First-principles data

Si-substituted ZrO2 with the tetragonal P42/nmc structure and an Si cation fraction of 6.25% (epitaxially strained to the (111) plane of the polar phase at 0% biaxial strain, in its own lowest-energy orientation, single Zr30Si2O64 SQS) was studied in r2SCAN (remark: not checked against measurements), where its tr(ε_∞)/3 equals 4.94.

A Cl atom (in Cl5Si2; bonded to Si, and to Zn of the surface) of reacted Si2Cl6 (split into Cl5Si2 (on O and Zn) and Cl (on Ga)) on clean amorphous InGaZnO4 surface (coverage = 0.86/nm2) was studied in PBEsol ΔSCF on r2SCAN+rVV10 geometries (remark: its lab check passed, but had no case like this; one small patch, and a learned potential made the glass; other products may be lower), where its E_B(Cl 2p3/2) (adsorbate-free surface E_vac = 0, calibrated to one experimental line) equals 206.20 eV.